DFT results

Formula; System; Functional; Remark; Isotropic hyperfine parameter a for ¹⁷O [MHz]; Axial component of the ¹⁷O hyperfine tensor, (A∥ − A_iso)/2 [MHz]
baddeleyite-type hafnium(IV) oxide; Ti_{Hf}-Vac_{O} complex, charge 0, spin 1, on the O site with 3 Hf at a mean 2.08 Å, about C1 symmetry, nucleus: O with 4 Hf at 2.12 to 2.32 Å, 4.33 Å from the atom with the most spin; r²SCAN on HSE06 geometries; in a test radical the isotropic part was over 25% off the all-electron value; -6.63; -1.96